At the r2SCAN meta-GGA level, a zinc-on-gallium substitution (Zn_Ga) (site 1 of 6) in As5 Ga6 P1 (P3m1) (1 in 18) shows an energy of substitution of 0.76 eV.
According to SevenNet-0 (machine-learned potential), a copper-on-magnesium substitution (Cu_Mg) (4-fold site) in Hf3 Mg2 O8 (P63mc) (1 in 4) has an energy of substitution of 4.72 eV.
At the DFT (PBE) level, P substituting for As in LuAsO4 (I41/amd) (1 in 8) (remark: doubtful: it includes the strain energy of another functional's geometry) shows an energy of substitution of -4.27 eV.
At the DFT (PBE) level, P substituting for C in Ag2Mg2CO (R3m) (under -0.8% of biaxial strain in the (0001) plane (on the ordered crystal's own axes), 1 in 4) (remark: doubtful: it includes the strain energy of another functional's geometry) shows an energy of substitution of -2.25 eV.
At the r2SCAN meta-GGA level, a sulfur-on-phosphorus substitution (S_P) (site 2 of 3) in B1 Ga2 P3 (Cc) (1 in 18) (remark: doubtful) shows an energy of substitution of 0.77 eV.
According to DFT (PBEsol), a selenium-on-carbon substitution (Se_C) in C1 N1 Ta1 Ti1 (R3m) (1 in 7) has an energy of substitution of 3.19 eV.
At the LAK level, Sn substituting for In in InGa3Se4 (P3m1) (1 in 4) (remark: doubtful: it includes the strain energy of another functional's geometry) shows an energy of substitution of 1.72 eV.
According to SevenNet-0 (machine-learned potential), a sulfur-on-phosphorus substitution (S_P) (next to 1 Ga and 3 In) in As4 Ga3 In3 P2 (Pm) (1 in 4) has an energy of substitution of -0.49 eV.
According to BLYP+D3, a zinc-on-aluminum substitution (Zn_Al) (next to 4 As) in ordered AlP0.6As0.4 (I-4m2) (1 in 25) (remark: doubtful: it includes the strain energy of another functional's geometry) has an energy of substitution of 1.65 eV.
At the DFT (PBEsol) level, a silicon-on-phosphorus substitution (Si_P) (next to 2 Al and 2 Ga) in Al4 As5 Ga4 P3 (Pm) (1 in 6) shows an energy of substitution of 1.88 eV.
According to DFT (PBEsol), Cu substituting for Cd (site 1 of 4) in Cd6SSe5 (R3) (1 in 12) has an energy of substitution of 1.52 eV.
At the MACE-MPA-0 (machine-learned potential) level, a manganese-on-nickel substitution (Mn_Ni) in Co3 Fe4 Ni1 (Im-3m) (1 in 4) shows an energy of substitution of 0.48 eV.